Simulation summary

With r2SCAN+rVV10, we obtain for a free-standing (001) film of 6 cation layers cut from monoclinic (P21/c) HfO2 (with 1 × (3 O replaced by 2 N) on each face per 26 Å² cell) (remark: not checked against measurements) an effective CN in cation plane 1, numbered from the surface inward and averaged over both faces of 4.9, an effective CN in cation plane 2, numbered from the surface inward and averaged over both faces of 6.0 and an effective CN in cation plane 3, numbered from the surface inward and averaged over both faces of 6.8.
With r2SCAN+rVV10, we obtain for a free-standing (100) film of 8 cation layers cut from cubic (Fm-3m) ZrO2 (bare, held to its symmetry) (remark: not checked against measurements; keeps its phase only while its symmetry is held) an effective CN in cation plane 1, numbered from the surface inward and averaged over both faces of 5.3, an effective CN in cation plane 2, numbered from the surface inward and averaged over both faces of 7.8, an effective CN in cation plane 3, numbered from the surface inward and averaged over both faces of 7.9 and an effective CN in cation plane 4, numbered from the surface inward and averaged over both faces of 8.0.
Calculations on a freestanding Hf<sub>0.5</sub>Zr<sub>0.5</sub>O<sub>2</sub> membrane with (011) faces and 4 cation layers, derived from the monoclinic P21/c polymorph (alternating Hf and Zr planes, bare surfaces) with r2SCAN+rVV10 (remark: not checked against measurements) yield an effective CN in cation plane 1, numbered from the surface inward and averaged over both faces of 5.25 and an effective CN in cation plane 2, numbered from the surface inward and averaged over both faces of 6.45.